Ta2PdSi2 [Immm] | LDA | near-Fermi-level density of states (DOS, window half-width ≈ 0.2 eV) 0.292 states/eV per atom
Pt2Cu2InSn [I4mm] | vdW-DF2 | atomic volume 19.3 A^3/atom
Ti2GeSi3 [C2] | LDA | calculated energy gap 0.00 eV
CdHfO3 [R-3], +1.6% biaxial strain in the (10-10) plane | HSE06 | c-axis lattice parameter 15.23 Å | density 8.387 g/cm^3 | mean distance to the closest neighbouring atom 2.087 Å | minimum distance from Hf to its nearest neighbors 2.041 Å | d_max from Hf to its first coordination shell 2.159 Å | perpendicular strain ε_⊥ along the (10-10) normal -1.398 %